{"compound": "rutile TiO2", "space_group": "P42/mnm", "system": "aluminum-for-titanium substitution neighboring an interstitial hydrogen atom (Al_Ti–H_i), charge -1, spin 1/2, about C1 symmetry, nucleus: Ti with 6 O at 1.97 to 2.04 Å, with the most spin", "method": "HSE", "net spin on the atom (in its Voronoi cell) [electrons]": 0.723, "net s spin on the atom (in its PAW sphere) [electrons]": 0.007, "net p spin on the atom (in its PAW sphere) [electrons]": 0.006, "net d spin on the atom (in its PAW sphere) [electrons]": 0.702}
{"compound": "a-InGaZnO (In:Ga:Zn = 4:2:3)", "system": "In atom (neighbours O at 2.06, 2.11, 2.16, 2.18 and 2.26 Å; nearest metal In at 3.15 Å; 5.34 Å from the defect) at an O vacancy holding one H (charge 0; as H on metal; the missing O was bonded to 2 In and 1 Zn; nearest metals Zn at 1.8 Å, In at 1.8 Å, In at 3.3 Å, Ga at 3.5 Å and In at 3.5 Å)", "method": "HSE06 on r2SCAN geometries", "remark": "a learned potential made the glass; it may ionize in a larger cell; this form is never the stable one in HSE06", "net s spin on the atom (in its PAW sphere) [electrons]": 0.003, "net p spin on the atom (in its PAW sphere) [electrons]": 0.001, "net d spin on the atom (in its PAW sphere) [electrons]": 0.000}
{"compound": "layered hexagonal (held flat) AlN with Zn on 16.7% of the cation sites and Hf on 16.7% of the cation sites", "system": "clamped to the wurtzite phase's (0001) plane at -2% biaxial strain, one quasi-random Al32Zn8Hf8N48 cell", "method": "HSE06 on r2SCAN+rVV10 geometries", "remark": "this method missed its lab check", "calculated band gap (counting any defect levels) [eV]": 2.46}
{"compound": "amorphous gallium zinc oxide with an atomic Ga:Zn ratio of 2:1", "system": "O atom (bonded to 1 Ga and 3 Zn; to 1 Ga and 2 Zn without the defect; 3.58 Å from the defect) at an O vacancy (charge +2; the missing O was bonded to 2 Ga and 1 Zn; nearest metals Ga at 2.3 Å, Zn at 2.3 Å, Ga at 2.4 Å, Ga at 3.1 Å and Ga at 3.4 Å)", "method": "r²SCAN", "remark": "such values missed their lab check; a learned potential made the glass", "quadrupole coupling C_Q of ¹⁷O [MHz]": 3.50, "field-gradient asymmetry η": 0.48}
{"compound": "bare Al(111)", "system": "band of the bend of CH bonded to two C and Ru (mixed with the bend of CH bonded to two C; the 2nd highest in wavenumber of 6 such; one mode per cell) at the reacting site after the step RuCp2 → Ru(C5H5)* + C5H5*, 1.1 nm² cell", "method": "GGA-PBEsol", "remark": "not checked against measurements; the product may have lower forms", "infrared intensity (per cell, field normal to the surface) [km/mol]": 0.0}
{"compound": "OH adsorbate on the Si termination of HfSi(210) (axis convention b < c < a)", "method": "RPBE//rev-vdW-DF2", "remark": "the same calculation in rev-vdW-DF2 missed its lab check", "formation energy (against H2O(g) and H2(g)) [eV]": -0.97}
{"compound": "amorphous In-Zn oxide (In:Zn = 2:1)", "system": "O atom (bonded to 1 In and 2 Zn; 3.24 Å from the defect) at an O vacancy with one H 4.4 Å away (charge -1; as H on metal; the missing O was bonded to 2 In and 2 Zn; the metals nearest to the vacant site are In at 1.8 Å, In at 2.0 Å, Zn at 2.2 Å, Zn at 3.2 Å and In at 3.5 Å)", "method": "r²SCAN", "remark": "such values missed their lab check; a learned potential made the glass; the structure isn't a minimum in HSE06; it may ionize in a larger cell; metals trap two of the electrons, and in HSE06 such forms are almost never as stable as charge +1", "quadrupole coupling C_Q of ¹⁷O [MHz]": 4.82, "field-gradient asymmetry η": 0.56}
{"compound": "cubic BN", "system": "carbon-for-boron substitution neighboring the boron vacancy (C_B–V_B), charge 0, spin 1, about Cs symmetry, nucleus: N with 3 B at 1.51 to 1.52 Å, 2.75 Å from the atom with the most spin, mean of 2 alike", "method": "DD-PBE0 on HSE06 geometries", "isotropic ¹⁴N hyperfine coupling a [MHz]": 25.6, "axial ¹⁴N hyperfine coupling b (A∥ = a + 2b) [MHz]": 14.3, "quadrupole coupling eQVzz/h of ¹⁴N [MHz]": 1.51, "net spin on the atom (in its Voronoi cell) [electrons]": 0.535}
{"compound": "amorphous Ga-Zn oxide (Ga:Zn = 1:2)", "system": "O atom (bonded to 4 Zn; 3.32 Å from the defect) at an O vacancy with one H 2.8 Å away (charge -1; as H on metal; the missing O was bonded to 3 Ga; the metals nearest to the vacant site are Ga at 1.5 Å, Ga at 1.6 Å, Ga at 2.5 Å, Zn at 3.3 Å and Zn at 3.7 Å)", "method": "r²SCAN", "remark": "not checked against measurements; a learned potential made the glass; metals trap two of the electrons, and in HSE06 such forms are almost never as stable as charge +1; without the cell's charged background, about 0.2 eV higher per unit of positive charge; with the core hole its sign may differ", "initial-state O 1s binding-energy shift (relative to its element's mean in the defect-free film) [eV]": -0.18, "initial-state O 1s binding-energy shift (relative to the same atom without the defect) [eV]": -0.23}
{"compound": "reaction Rh(acac)(cod)* → Rh(acac)* + cod* on Rh(211) precovered with 5.6 Al per nm²", "system": "1.78 nm² cell, acac: acetylacetonate, cod: 1,5-cyclooctadiene", "method": "rev-vdW-DF2", "remark": "this method missed its lab check on clean surfaces' barriers; the clean surface was searched harder than the layer", "energy of the transition state less that on the clean surface, both relative to the gas [eV]": 0.63}
{"compound": "O3 adsorbed on GaAs(100)-(2×2), ending in As dimers with one H each", "system": "molecular adsorption, coverage 0.78 nm⁻²", "method": "rev-vdW-DF2//r2SCAN+rVV10", "remark": "not checked against measurements; at best metastable, as a reacted form is lower in r2SCAN+rVV10; a bond of the surface opens", "adsorption energy (negative if bound) [eV]": -2.27}
{"compound": "wurtzite AlN", "system": "zinc-for-aluminum substitution neighboring an interstitial hydrogen atom (Zn_Al–H_i), charge +1, spin 1/2, about Cs symmetry, nucleus: Al with 4 N at 1.87 to 1.90 Å, 1.9 Å from the atom with the most spin, mean of 2 alike", "method": "r2SCAN on HSE06 geometries", "quadrupole coupling eQVzz/h of ²⁷Al [MHz]": 2.71, "net spin on the atom (in its Voronoi cell) [electrons]": -0.002}
{"compound": "B4 ZnO", "system": "silver-for-zinc substitution neighboring an interstitial hydrogen atom (Ag_Zn–H_i), q = +1, S = 1/2, approximate Cs symmetry", "method": "HSE", "remark": "sensitive to the k-mesh", "net spin on all the Ag atoms [electrons]": 0.39, "net spin on all the H atoms [electrons]": -0.01, "net spin on all the O atoms [electrons]": 0.60, "net spin on all the Zn atoms [electrons]": 0.02}
{"compound": "clean monoclinic WO3(001) surface", "system": "etch step COF2(g) → COF (on 1 O) + F (on 1 W) (COF2 breaking its C-F bond), 1.08 nm² supercell", "method": "rev-vdW-DF2//r2SCAN+rVV10", "remark": "not checked against measurements", "activation barrier (from the adsorbed state) [eV]": 0.97, "transition-state energy (relative to the separated reactants) [eV]": 0.39, "reverse barrier [eV]": 0.87, "overall barrier (largest rise from any state to a later one) [eV]": 0.97}
{"compound": "a free-standing (011) film of 12 cation layers cut from polar orthorhombic (Pca21) Hf0.5Zr0.5O2", "system": "polar axis c, Hf and Zr in alternate planes, with 3 H2O taken up on each face and 1 × (H⁺ taken off on the positive face and H⁺ added on the negative face) per 37 Å² cell", "method": "r2SCAN+rVV10", "remark": "not checked against measurements", "change from the bulk in the spacing between cation layers 1 and 2 (counted from the polarization's positive face) [%]": -8.7, "change from the bulk in the spacing between cation layers 2 and 3 (counted from the polarization's positive face) [%]": 2.0, "change from the bulk in the spacing between cation layers 3 and 4 (counted from the polarization's positive face) [%]": -1.4, "change from the bulk in the spacing between cation layers 5 and 6 (counted from the polarization's positive face) [%]": -0.4}
{"compound": "H-terminated Si(001)-(2×1) under −1.5% in-plane strain", "system": "neutral N atom on Si's site, 2.29 nm² supercell", "method": "r2SCAN+rVV10", "remark": "includes a rearrangement of the surface; the dopant has lost some of that site's bonds", "mean length of the N atom's bonds to the host (in the second atomic layer) [Å]": 1.80}
{"compound": "potassium-doped Hf0.5Zr0.5O2 in the polar Pca2_1 phase, K on 6.25% of cation sites with compensating V_O on 4.69% of O sites", "system": "fully relaxed Hf15Zr15K2O61 supercell, one special quasi-random structure", "method": "r²SCAN", "remark": "not checked against measurements; a more distorted form of the stress-free polar phase is lower", "Hill bulk modulus [GPa]": 187, "Hill shear modulus [GPa]": 93}
{"compound": "Ge", "space_group": "Fd-3m", "system": "ordered alloy formed by replacing 1 out of every 16 Ge atoms with P, charge-neutral Ge15P cell with R3m symmetry", "method": "r²SCAN", "remark": "good to about 1 Å³", "volume change per P atom (from the pure host) [Å³]": 0.3}
{"compound": "CH3CH2CH2N(CH3)CH3 adsorbed on the Al/Cu-terminated (101) surface of θ-CuAl2", "method": "r2SCAN+rVV10//rev-vdW-DF2", "remark": "the same calculation in rev-vdW-DF2 missed its lab check on binding energies", "harmonic free energy of adsorption at 10 Pa (200 °C) [eV]": 0.00, "harmonic free energy of adsorption at 10 Pa (300 °C) [eV]": 0.27, "harmonic free energy of adsorption at 10 Pa (400 °C) [eV]": 0.53}
{"compound": "gaseous SnCl3Br", "system": "name: bromotrichlorotin", "method": "binary-encounter-Bethe (BEB) theory on G0W0 levels//ωB97X-D3(BJ)", "remark": "not checked against measurements", "electron energy at the peak of the ionization cross section [eV]": 66}
{"compound": "aqueous cleavage of the Si-O bond of Si(OH)3-OAs(OH)2 (a cluster model of arsenic-doped oxide) by two HF", "system": "reactants plus 3 explicit H2O, preformed etchant complex conc. 1 M, associative mechanism", "method": "r2SCAN-D4/SMD//B3LYP-D4", "remark": "this method missed its lab check", "Gibbs energy of the product complex relative to the separated reactants (25 °C) [kJ/mol]": -11.0}
{"compound": "a shorted capacitor of monoclinic (P21/c) HfO2 (001) between RuAl(110) electrodes", "system": "8 cation planes thick, clamped to the polar phase's lattice, twofold axis a along the polar phase's long axis, CsCl-type RuAl strained to fit the film, abrupt single-domain model", "method": "r2SCAN+rVV10", "remark": "not checked against measurements", "energy relative to the same capacitor with a polar film [meV per formula unit]": -36, "part of the energy relative to the polar capacitor that comes from the two interfaces and the field [J/m²]": 0.03}
{"compound": "aluminum substituted for silicon at the (114)[1-10] symmetrical tilt grain boundary in C11b-structured WSi2", "system": "solute coverage of one atom per 0.82 nm²", "method": "r²SCAN", "remark": "not checked against measurements", "segregation energy from a substitutional site in bulk WSi2 (negative if bound) (most stable site) [eV]": 0.05}
{"compound": "Cu replacing In near the interface of an amorphous HfO2 layer on amorphous In2O3", "system": "a-In2O3 side of interface 1, d = 3.2 Å", "method": "r²SCAN", "remark": "one site in one model; the glass itself may hold the carrier; includes a wider rearrangement of the stack; involves a charge at which the stack's own anions bond to each other", "transition level above valence band of amorphous In2O3 (+2/0) [eV]": 0.54, "transition level above valence band of amorphous In2O3 (+1/-1) [eV]": 0.57}